Computed values

formula & case & theory & remark & result \\
\hline
vitreous LaAlO$_{3}$ & reaction Al-O + CH3OH → Al-OCH3 + H-O of one molecule with one Al-O bond, at one 1.72 Å bond between the attacked Al (bonded to 4 O) and the leaving O (bonded to 1 Al and 2 La, at 103° and 143° to the bond), selected for its low transition state & r2SCAN+rVV10 & this method missed its lab check on reaction energies; a learned potential made the glass; other bonds change too; the search is unsure in glasses with a metal; the attacked bond doesn't fully break & ΔE$_{r}$ with respect to the isolated gas molecule and the empty glass host (exothermic if < 0) 0.47 eV \\
hydroxylated α-cristobalite SiO$_{2}$(101) (4.9 OH/nm², single silanols) & etch step (*O)SiF(CH3)2 + HF(g) + NH3(g) → *OH + NH3(g) + SiF2(CH3)2(g) (HF breaking the last Si-O back bond, with NH3 as the proton's relay), 1.63 nm² surface cell & r2SCAN+rVV10 & not checked against measurements & reaction energy ΔE$_{r}$ (free reactants → free products) -0.06 eV; adsorbed product complex energy with respect to the isolated reactants -1.24 eV; E$_{des}$ (both gaseous products together) 1.18 eV \\
the reaction Zn(hfac)* → Zn* + hfac* on Cu(111) & hfac: hexafluoroacetylacetonate & rev-vdW-DF2 & this method puts whole depositions too far uphill & Δ$_{r}$E for separately adsorbed species 0.82 eV \\
the reaction CH4* → CH3* + H* on Co/Si-terminated CoSi(100) precovered with 6.8 CH3 per nm² & 1.17 nm² cell & rev-vdW-DF2 & not checked against measurements; the layer rearranges into a higher form than its reference, and a lower one may exist & Δ$_{r}$E for separately adsorbed species 0.85 eV \\
the reaction CH3OH* → CH2OH* + H* on Ir(111) precovered with 1.9 acac per nm² & 1.61 nm² cell, acac: acetylacetonate & rev-vdW-DF2 & not checked against measurements & Δ$_{r}$E for separately adsorbed species -0.14 eV \\
the reaction Mo(CO)5* → Mo(CO)4* + CO* on Si-terminated Mo5Si3(110) & - & RPBE//rev-vdW-DF2 & this method puts whole depositions too far uphill; a ligand is bound by another atom than usual & Δ$_{r}$E for separately adsorbed species -0.27 eV \\
surface reaction Mo(NH$_{3}$)(PF$_{3}$)$_{5}$(ads) → Mo(NH$_{3}$)(PF$_{3}$)$_{4}$(ads) + PF$_{3}$(ads) on Mo/N-terminated β-Mo$_{2}$N(001) & - & RPBE//rev-vdW-DF2 & this method puts whole depositions too far uphill & Δ$_{r}$E for separately adsorbed species -0.52 eV \\
tetragonal SrTiO$_{3}$(001) (clean, TiO$_{2}$-terminated) & etch step *TiBr + HBr(g) → *TiBr-Br + H (on 1 O) (HBr splitting its H-Br bond; once the site has reacted with 1 HBr), 1.21 nm² surface cell & rev-vdW-DF2//r2SCAN+rVV10 & not checked against measurements; other bonds change too & energy of the product relative to the separated reactants -1.54 eV \\